r2SCAN+rVV10 predicts that RhPBr2 (space group C2/m, #12) (temperature: 300) has a largest eigenvalue of κ_lat (r2SCAN, phonon BTE, T = 300 K) of 11.88 W/m-K, a r2SCAN-BTE orientationally averaged lattice thermal conductivity at 300 K in the isotopically pure limit of 7.19 W/m-K, a four-phonon contribution to the total scattering rate of heat-carrying phonons at 300 K (BTE, r2SCAN) of 7.0 %, a r2SCAN BTE mean free path Λ50 at 50% thermal conductivity accumulation at 300 K of 42.1 nm, a lattice thermal conductivity along the a axis at 300 K from the Boltzmann transport equation with r2SCAN of 9.58 W/m-K and a lattice thermal conductivity along the b axis at 300 K (BTE, r2SCAN) of 1.12 W/m-K.
DD-r2SCANH with spin-orbit coupling predicts that hexagonal perovskite Ba5Nb4O15 has an excess of the smallest direct bandgap over the fundamental bandgap at the DD-r2SCANH level of 0.02 eV.
r2SCAN+rVV10, with independent particles gives La4SbTe7 (space group P-4m2, #115) an imaginary part of the film's refractive index at 248 nm of 2.31 and an optical constant n of the film at a wavelength of 248 nm of 2.34.
HSE06+D3 gives aluminum selenide (AlSe) (space group R3m, #160) an average volume per atom of 23.9 Å^3/atom.
r2SCAN+U gives copper mercury manganese oxide (CuHgMn2O6) (space group C2/m, #12) a highest magnetic moment on any atom of 2.60 μB, a magnetization of 0.00 T and an energy of the lowest non-ferromagnetic order relative to the ferromagnetic state of -47 meV per magnetic atom.
G0W0 from HSE06 with spin-orbit coupling gives As3Te2S (space group P-3m1, #164) an E_inv (G0W0, negative for inverted bands) of -0.22 eV and a classification margin from one-shot GW of 0.22 eV.
r2SCAN+rVV10 gives a (01-11) slab of bismuth gallium sulfide (Bi4Ga2S9) (space group P-3c1, #165) a γ_surf of 0.28 J/m2.
r2SCAN+D4 predicts that SiSeS (space group P21/c) has an enthalpy of formation of -0.63 eV atom⁻¹.